Simulation summary

[transition-state theory on ωB97M-V//r2SCAN+rVV10] amorphous HfO2 with 6.7 OH/nm², tetrakis(dimethylamido)hafnium adsorbed on a full inhibitor layer of butylphosphonic acid (bound by BuPO3H2 + OH* → PC4H10O3* + H2O; 3.3 per nm²), less one molecule per cell,, 1.19 nm² of surface per supercell (remark: not checked against measurements; one patch of a glass that a learned potential made; with estimated vibrations): activation energy for molecular desorption from the Arrhenius equation at 250 °C = 1.07 eV, log10 k_des (k_des in s⁻¹) for desorption of the intact molecule at 150 °C = 6.3, log10 k_des (k_des in s⁻¹) for desorption of the intact molecule at 250 °C = 8.8, log10 k_des (k_des in s⁻¹) for desorption of the intact molecule at 350 °C = 10.4